Simulation summary

Within DFT (LDA), anatase TiO2 with 1 Be for Ti and 2 Ta for Ti in 16 formula units (lowest arrangement found, stress-free, space group P1, the ideal anatase cell's axes a ≤ b) (remark: the same calculation in r2SCAN+rVV10 missed its lab check; the cell is polar, so this may be a frozen ferroelectric's response) is found to have a soft-mode wavenumber along a of 245 cm^-1, a wavenumber of the soft transverse optical phonon polarised along b of 253 cm^-1, a soft phonon frequency for polarization along c of 338 cm^-1, a fraction of the a-axis ionic permittivity due to the soft mode of 0.09, a ratio of the soft-mode dielectric strength to the ionic permittivity along b of 0.18 and a Δε_soft/ε_ion along c of 0.19.
TiO2 in the anatase structure ((100) film at -2% biaxial strain, space group Imma, the ideal anatase cell's axes) was studied in DFT (LDA) (remark: the same calculation in r2SCAN+rVV10 missed its lab check; r2SCAN+rVV10 missed a lab check of how strain shifts anatase's soft mode), where its soft-mode wavenumber along a equals 192 cm^-1, its wavenumber of the soft transverse optical phonon polarised along b equals 277 cm^-1, its soft phonon frequency for polarization along c equals 370 cm^-1, its fraction of the a-axis ionic permittivity due to the soft mode equals 0.85, its ratio of the soft-mode dielectric strength to the ionic permittivity along b equals 0.61 and its Δε_soft/ε_ion along c equals 0.99.
Within r2SCAN+rVV10, anatase TiO2 with 2 Bi for Ti and 1 O vacancy in 8 formula units (lowest arrangement found, stress-free, space group P-1, the ideal anatase cell's axes a ≤ b) (remark: this method missed its lab check; the anatase cell is probably only metastable) is found to have a soft-mode wavenumber along a of 296 cm^-1, a wavenumber of the soft transverse optical phonon polarised along b of 184 cm^-1, a soft phonon frequency for polarization along c of 111 cm^-1, a fraction of the a-axis ionic permittivity due to the soft mode of 0.17, a ratio of the soft-mode dielectric strength to the ionic permittivity along b of 0.17 and a Δε_soft/ε_ion along c of 0.16.
an anatase cell of 8 TiO2 units with 1 Ba and 2 Ta occupying Ti positions (minimum-energy configuration among those examined, symmetry P2, at zero applied stress, ideal anatase axes ordered a ≤ b) was studied in DFT (LDA) (remark: the same calculation in r2SCAN+rVV10 missed its lab check), where its soft-mode wavenumber along a equals 250 cm^-1, its wavenumber of the soft transverse optical phonon polarised along b equals 250 cm^-1, its soft phonon frequency for polarization along c equals 264 cm^-1, its fraction of the a-axis ionic permittivity due to the soft mode equals 0.12, its ratio of the soft-mode dielectric strength to the ionic permittivity along b equals 0.12 and its Δε_soft/ε_ion along c equals 0.35.